crystal, symmetry, system, experimental value, functional, remark, result
(010)-oriented Rh2Pd13 surface, P-1, 11.6 Å film, -, HISS, -, electronic DOS in a window of about ±0.2 eV centered on the Fermi energy 0.380 states/eV per atom; electron spin polarization in an energy window around E_F -53.50 %; largest local spin magnetic moment μ_spin 1.802 μ_B
ordered Mg0.25Zn0.75S0.75Te0.25, Pm, "Zn-site Li (site 3 of 3), 8.33% Li", -, GGA-PBEsol, doubtful, total magnetic moment per cell 0.258 μ_B; largest local spin magnetic moment μ_spin 0.045 μ_B
BeHg3Te3S, Pm, -, -, GGA-PBEsol, -, mean atomic volume 29 Å3/atom
Y6SiS5, C2/m, -, -, GGA-PBEsol, -, bulk modulus B_0 95 GPa
(100)-oriented Ca2MgSbBi surface, Cmc21, 9.4 Å film, -, N12-SX, doubtful: it includes the strain energy of another functional's geometry, surface energy per unit area 0.8 J/m2
ZrRuSi, P21/m, -, "ZrRuSi (Fe2P type, P-62m): band gap = 0 eV (a metal, no gap)", PBEsol+DMFT, -, theoretical band gap 0.0 eV
KGeTe3, P-1, -, -, r²SCAN, -, mean atomic volume 37 Å3/atom
Hg3STe2, C2, "Te-site I, 1 in 8", -, GGA-PBEsol, -, substitution energy E_sub 0.0 eV
Ga3Al4P7, R3, "neutral P on the Al site (site 2 of 2), 28-atom cell", -, DSH, -, theoretical maximum bandgap in the neighbourhood of the Fermi energy 1.395 eV; theoretical E_LUMO − E_HOMO 0.750 eV
(100)-oriented YFe2Ge2 surface, I4/mmm, 5.9 Å film, -, HSE06, doubtful, vacuum work function 4.1 eV
Al3B2As5, Imm2, -, -, PET-OMat-S+D3(BJ) (machine-learned potential), -, ΔH_f -0.1 eV per atom
Co3Ni2Al5, P4/mmm, -, -, GGA-PBEsol, -, mean atomic volume 11 Å3/atom